## MgZn5O6 [P3m1], fluorine substitutional on oxygen (F_O) (site 2 of 6), 1 in 18
LDA results
remark: doubtful: it includes the strain energy of another functional's geometry
energy of substitution: 0.62 eV